r2SCAN gives B2 ScCd(1 1 0) surface in Pm-3m, #221 a surface formation energy of 1.25 J/m2.
r²SCAN+D4 predicts that antimony pentachloride (SbCl<sub>5</sub>) in C2/m, #12 has a theoretical density of 2.95 g/cm^3 and an energy relative to competing phases of 5 meV/atom.
r²SCAN+rVV10 predicts that TlF in P213 has a ΔE<sub>f</sub> of -1.86 eV/atom. Measurements on TlF (Pbcm) find a formation enthalpy of -77.1 kcal/mol, or -1.67 eV/atom.
r2SCAN predicts that Sc<sub>3</sub>ReC<sub>4</sub> (scandium rhenium carbide) in Immm, #71 has a ΔE<sub>f</sub> of -0.53 eV/atom.
r2SCAN gives LaMgGe in P4/nmm a volume per atom of 24.8 Å³/atom.
r2SCAN predicts that the Sr-Pd-Zn compound SrPdZn in Pnma, #62 has a net spin moment of 0.00 μB/atom.
r2SCAN gives KLaNbMoO<sub>6</sub> in P2<sub>1</sub>, #4 a highest magnetic moment on any atom of 1.26 Bohr magnetons, a μ_0M_s of 0.01 T and an abs(P(E<sub>F</sub>)) of 60 %.
HSE06 gives Ba2La6O11 in P-3m1 a computed band gap of 4.72 eV.
HSE06 predicts that Tl<sub>2</sub>Ag<sub>2</sub>HfSe<sub>4</sub> (thallium silver hafnium selenide) in C222, #21 has a computed band gap of 2.03 eV.
r²SCANh gives Sr<sub>3</sub>CaTa<sub>2</sub>O<sub>9</sub> (strontium calcium tantalum oxide) in P-3m1, #164 a computed E<sub>g</sub>^dir of 4.91 eV, a computed SOC-corrected band gap of 4.68 eV, a theoretical density of 6.42 g/cm^3 and an energy relative to competing phases of 53 meV/atom.
r2SCAN gives calcium diantimonide (CaSb<sub>2</sub>) in P4/nmm, #129 a volume per atom of 31.0 Å³/atom.
r2SCAN gives Fe2CrSi in Fm-3m a volume per atom of 10.7 Å³/atom.